formula	symmetry	case	method	remark	result	observed
NaO6ScSe2	Pnma	+6.75% [010]/[100] shear strain	GGA-PBEsol	-	mh* (harmonic average over directions) 1.824 m_0; E_strain 0.825 meV atom⁻¹; tangential stress 0.930 GPa	-
ordered Hf0.75Zr0.25O2	P-42m	ε_[001] = -1%, uniaxial	GGA-PBEsol	doubtful: two programs disagree under PBEsol	mh* (harmonic average over directions) 1.845 m_0	-
ordered Ba0.5Sr0.5TiO3	Fm-3m	ε_[110] = +1%, uniaxial	DFT-LDA	doubtful	mh* (harmonic average over directions) 1.151 m_0	-
AlTaO4	Pbcn	-0.5% biaxial strain in the (001) plane	DFT-LDA	doubtful	mh* (harmonic average over directions) 1.436 m_0	-
hexagonal BN	-	-	MS2	doubtful	mh* (harmonic average over directions) 1.001 m_0	-
ordered Hf0.8Zr0.2Se2	P-3m1	+1.2% equibiaxial strain in (0001)	optB88-vdW	doubtful: the gap is so narrow that the bands may be inverted	mh* (harmonic average over directions) 0.406 m_0	-
HfO6Si2	C222	+1.8% [100]/[010] shear strain	DFT-LDA	doubtful	mh* (harmonic average over directions) 1.892 m_0	-
H2KO3PTe	Cm	ε_[010] = -1.2%, uniaxial	SCAN	doubtful	mh* (harmonic average over directions) 1.732 m_0	-
Li6Hf2O7	C2/c	-2.4% uniaxial strain along [100]	GGA-PBE	-	mh* (harmonic average over directions) 1.311 m_0; E_strain 3.954 meV atom⁻¹; uniaxial stress (+ tensile, − compressive) -4.804 GPa	-
Al2CS	P3m1	-	PBEsol+D3	-	mh* (harmonic average over directions) 0.522 m_0	-
barium zirconium lead oxide (Ba3ZrPb2O9)	P-3m1	-	GGA-PBEsol	doubtful	mh* (harmonic average over directions) 1.114 m_0	-
ordered W0.5Mo0.5O3	P4cc	-1% equibiaxial strain in (110)	GGA-PBEsol	doubtful	mh* (harmonic average over directions) 1.792 m_0	-
barium zirconium oxide (Ba3Zr2O7)	I4/mmm	+3% [110]/[001] shear strain	optB88-vdW	-	mh* (harmonic average over directions) 1.369 m_0; E_strain 2.467 meV atom⁻¹; tangential stress 1.708 GPa	-
ordered Hf0.5Zr0.5Se0.75S1.25	-	two-dimensional (2D) nanosheet	GGA-PBE	-	mh* (harmonic average over directions) 0.212 m_0	-
S6SeZn7	R3m	-	GGA-PBE	-	mh* (harmonic average over directions) 0.424 m_0	-
rhodochrosite (CMnO3)	-	-	LDA+U	-	mh* (harmonic average over directions) 2.117 m_0; maximum spin magnetic moment on a single atom 4.592 μB	ordered moment 5 μB (calcite, for Mn)
yttrium indium nitride (Y4InN5)	R-3m	-	r²SCAN	-	mh* (harmonic average over directions) 0.473 m_0	-
TlGaTeSe	Ama2	-	GGA-PBEsol	doubtful: the gap is so narrow that the bands may be inverted	mh* (harmonic average over directions) 0.408 m_0	-
yttrium scandium aluminum nitride (YSc2AlN4)	I4/mmm	-	revPBE	-	mh* (harmonic average over directions) 0.374 m_0	-
lutetium cadmium selenide (Lu2CdSe4)	Fd-3m	+0.5% equibiaxial strain in (110)	GGA-PBE	-	mh* (harmonic average over directions) 0.288 m_0; E_strain 0.549 meV atom⁻¹; mean biaxial stress (tension positive) 0.477 GPa	-
ScTaO4	Cmmm	-	GGA-PBEsol	-	mh* (harmonic average over directions) 2.125 m_0; VRH shear modulus G 95.19 GPa; polycrystalline Young's modulus (Hill) 247.0 GPa	-
ordered AlAs0.125P0.125Sb0.75	Amm2	+3.6% [001]/[100] shear strain	mBJ	doubtful	mh* (harmonic average over directions) 0.387 m_0	-
W2MoO9	Cmmm	+2.25% shear strain between [010] and [100]	GGA-PBEsol	doubtful: the gap is so narrow that the bands may be inverted	mh* (harmonic average over directions) 1.840 m_0	-
ordered In0.75Al0.25N	Pm	ε_[100] = -1%, uniaxial	r²SCAN	-	mh* (harmonic average over directions) 0.297 m_0; E_strain 1.036 meV atom⁻¹; uniaxial stress (+ tensile, − compressive) -2.176 GPa	-
PbLaAlO4	I4mm	-	GGA-PBEsol	-	mh* (harmonic average over directions) 0.629 m_0; VRH shear modulus G 62.05 GPa; polycrystalline Young's modulus (Hill) 164.5 GPa; elastic tensor component C11 251.2 GPa; elastic tensor component C12 104.0 GPa	-
antiferroelectric orthorhombic HfO3Pb	-	-	r²SCAN	doubtful	mh* (harmonic average over directions) 0.733 m_0	-
lithium silver tantalum oxide (LiAgTa2O6)	R3	-	GGA-PBEsol	doubtful	mh* (harmonic average over directions) 1.857 m_0	-
barium calcium chloride (Ba2CaCl6)	I4/mmm	-	GGA-PBEsol	-	mh* (harmonic average over directions) 2.011 m_0	-
potassium cadmium phosphide (K4CdP2)	R-3m	-	r²SCAN	-	mh* (harmonic average over directions) 2.376 m_0	-
cadmium mercury beryllium selenide (CdHgBe3Se5)	Imm2	ε_[100] = +2.4%, uniaxial	GLLB-SC	-	mh* (harmonic average over directions) 0.349 m_0	-
magnesium zinc oxide (Mg2ZnO3)	P-3m1	ε_[0001] = +1.6%, uniaxial	r²SCAN	-	mh* (harmonic average over directions) 1.100 m_0; E_strain 2.365 meV atom⁻¹; uniaxial stress (+ tensile, − compressive) 5.061 GPa	-
lead tin iodide (PbSnI6)	R3	ε_[11-20] = -2.4%, uniaxial	rev-vdW-DF2	-	mh* (harmonic average over directions) 0.889 m_0; E_strain 1.096 meV atom⁻¹; uniaxial stress (+ tensile, − compressive) -0.350 GPa	-